VTe$_5$ (#63), atomically thin sheet, 1 ML by DFT-PBEsol -> magnetization M 0.16 Bohr magnetons per atom
Mn$_2$Fe$_5$(100) (#2), film thickness 8.7 Å by hybrid DFT (HSE06) -> magnetization M 3.30 Bohr magnetons per atom
CoPdNi (#12) by r2SCAN+rVV10 -> magnetization M 1.02 Bohr magnetons per atom
GdScSi (I4/mmm), (100) surface, 8.3 Å film by hybrid DFT (HSE06) -> magnetization M 2.67 Bohr magnetons per atom
FePt$_2$Ni$_2$(11$\bar{2}$0) (#160), film thickness 5.3 Å by DFT (r2SCAN) -> magnetization M 1.11 Bohr magnetons per atom
CoPt$_2$Ni$_3$(11$\bar{2}$0) (#156), film thickness 5.3 Å by DFT (r2SCAN) -> magnetization M 0.86 Bohr magnetons per atom
Mn4FePtNi4, (110) film, about 9 Å thick (on the ordered crystal's own axes), with Cr for the outermost Mn by hybrid DFT (HSE06) -> magnetization M 2.33 Bohr magnetons per atom
Heusler MnFe$_2$Si by DFT (r2SCAN) -> magnetization M 0.75 Bohr magnetons per atom; vs measured: saturation moment per atom 0.583 μB (L2_1)
Co$_2$Ge$_3$O$_8$(100) (#12), film thickness 9.5 Å by DFT (r2SCAN) -> magnetization M 0.46 Bohr magnetons per atom
MnRhSb (F-43m), (110) surface, 10.6 Å film by vdW-DF2 -> magnetization M 1.20 Bohr magnetons per atom
FePt$_3$Ga (#15) by r2SCAN+rVV10 -> magnetization M 0.78 Bohr magnetons per atom
GdF3 (Pnma), (100) surface, 9.8 Å film by HSEsol -> magnetization M 1.75 Bohr magnetons per atom